Ga<sub>2</sub>Cd<sub>4</sub>AgCuSe<sub>8</sub> (Pm, #6) by DFT-PBEsol -> energy of mixing from AgCd2GaSe4 and CuCd2GaSe4 in the Pmn21 structure 2.662 meV/atom